Simulation summary

We ran LAK ΔSCF on r2SCAN geometries on an In atom (with a share of the trapped electrons; neighbours O at 2.19, 2.22, 2.40 and 2.44 Å; nearest metal Zn at 2.94 Å; 1.94 Å from the defect) at an O vacancy with one H 2.2 Å away (charge -1; as H on metal; the missing O was bonded to 1 In and 3 Zn; the metals nearest to the vacant site are Zn at 1.5 Å, In at 1.9 Å, Zn at 2.4 Å, Zn at 2.5 Å and Zn at 3.7 Å) in In-Ga-Zn oxide (amorphous, 2:1:2 metal atomic ratio) (remark: not checked against measurements; a learned potential made the glass; metals trap two of the electrons, and in HSE06 such forms are almost never as stable as charge +1; without the cell's charged background, about 0.2 eV higher per unit of positive charge) and found that its core-level In 3d binding-energy shift (relative to its element's mean in the defect-free film) is -0.14 eV.